First-principles data

[DFT-PBEsol] Li3YAs2 (No. 164) (remark: without LO-TO splitting): highest phonon wavenumber at q = 0 (without LO–TO splitting) = 453 cm-1
[SevenNet-0 (machine-learned potential)] PuReB2 (Pnma), neutral Re-on-Pu antisite, 32-atom cell, from the pure elements: ΔE_f = 2.07 eV
[DFT-PBEsol] Pd8AuSn2 (No. 71): density of states N(E) averaged over approximately E_F ± 0.4 eV = 0.464 states/eV per atom, arithmetic mean of the Voigt and Reuss shear moduli = 44.94 GPa, Hill Young's modulus E_H = 123.5 GPa, Hill-averaged Poisson ratio = 0.374, longitudinal sound velocity v_l (polycrystalline) = 4.326 km/s, polycrystalline transverse sound velocity = 1.938 km/s
[DFT-PBEsol] A15 V3Au: density of states N(E) averaged over approximately E_F ± 0.4 eV = 1.396 states/eV per atom
[r2SCAN+D4+SOC] In6TeS2Se3 (Cm), neutral S vacancy (site 2 of 2), 36-atom cell, from the pure elements (remark: doubtful: it includes the strain energy of another functional's geometry): ΔE_f = 2.87 eV
[DFT-HSE06] RhAg8 (No. 139): calculated E_g = 0.00 eV
[DFT-HSE06] RhTeBr (No. 160): average electron effective mass = 0.54 m₀
[DFT-r2SCAN] KIrS2 (No. 166), (11-20) surface plane, 7.4 Å thin film: EA = 3.01 eV